{"formula": "RuCoGaGe", "sg": "F-43m", "case": "Si_Ga center, site fraction 1/8", "xc": "AM05", "density of states within about 0.4 eV of the Fermi level [states/eV per atom]": 0.534}
{"formula": "ZrTe2", "sg": "P63mc", "xc": "rVV10", "density of states within about 0.4 eV of the Fermi level [states/eV per atom]": 0.357}
{"formula": "ZrNb2CN2", "sg": "P-3m1", "xc": "GGA-PBEsol", "density of states within about 0.4 eV of the Fermi level [states/eV per atom]": 0.374}
{"formula": "MgRh2PtB", "sg": "P4/mmm", "case": "P_B center, site fraction 1/8", "xc": "GGA-PBEsol", "density of states within about 0.4 eV of the Fermi level [states/eV per atom]": 0.597}
{"formula": "Ta4Al3", "sg": "P6/mmm", "case": "N_i^0 center, 28-atom host supercell", "xc": "optB88-vdW", "density of states within about 0.4 eV of the Fermi level [states/eV per atom]": 0.667}
{"formula": "Ni3Al8", "sg": "C2/m", "case": "V_Ni^0 center (next to 12 Al), 33-atom host supercell", "xc": "HSE", "density of states within about 0.4 eV of the Fermi level [states/eV per atom]": 0.366}
{"formula": "W3Ru3Pt2", "sg": "Pmmm", "xc": "HSE", "density of states within about 0.4 eV of the Fermi level [states/eV per atom]": 0.439}
{"formula": "Sr2MgRhO6", "sg": "R-3", "case": "Na_Sr center, site fraction 1/6", "xc": "PBEsol+SOC", "remark": "not the ground state; doubtful", "density of states within about 0.4 eV of the Fermi level [states/eV per atom]": 0.553, "net spin moment of the cell [μB]": 1.931, "largest spin moment on one atom [μB]": 0.940, "largest orbital moment on one atom, in size [μB]": 0.020}
{"formula": "Co4Al3Ge", "sg": "Pmmm", "xc": "HSEsol", "density of states within about 0.4 eV of the Fermi level [states/eV per atom]": 0.276, "spin polarisation near the Fermi level [%]": 9.97, "largest spin moment on one atom [μB]": 0.882}
{"formula": "Ni5Si3", "sg": "P63/mcm", "case": "vanadium-for-Ni substitution (8-fold site), site fraction 1/20", "xc": "GGA-PBEsol", "density of states within about 0.4 eV of the Fermi level [states/eV per atom]": 0.397}
{"formula": "PdNi7", "sg": "R-3m", "case": "Cu substituting for Ni (site 3 of 4), 14.3% Cu", "xc": "r²SCAN", "density of states within about 0.4 eV of the Fermi level [states/eV per atom]": 1.109, "spin polarisation near the Fermi level [%]": -71.07, "net spin moment of the cell [μB]": 4.385, "largest spin moment on one atom [μB]": 0.798}
{"formula": "CV2", "sg": "P-3m1", "case": "Ge substituting for C, 1 in 9", "xc": "optPBE-vdW", "density of states within about 0.4 eV of the Fermi level [states/eV per atom]": 0.706}
{"formula": "Sc5TiAs6", "sg": "C2/m", "case": "As_i^0 center, 36-atom host supercell", "xc": "LDA", "density of states within about 0.4 eV of the Fermi level [states/eV per atom]": 0.366}
{"formula": "Zr5ZnSb3", "sg": "P63/mcm", "xc": "r²SCAN", "density of states within about 0.4 eV of the Fermi level [states/eV per atom]": 0.479}
{"formula": "Y5Au2Sb", "sg": "I4/mcm", "case": "Li_Au center, site fraction 1/8", "xc": "BEEF-vdW", "density of states within about 0.4 eV of the Fermi level [states/eV per atom]": 0.997}
{"formula": "MnGe2", "sg": "I4/mcm", "case": "Co substituting for Mn, 1 in 8", "xc": "r²SCAN", "remark": "doubtful: the cells may differ in a second way, such as a distortion that only some of them made, so their differences needn't come from the stated change", "density of states within about 0.4 eV of the Fermi level [states/eV per atom]": 0.387, "spin polarisation near the Fermi level [%]": -12.97, "net spin moment of the cell [μB]": 15.94, "largest spin moment on one atom [μB]": 3.433}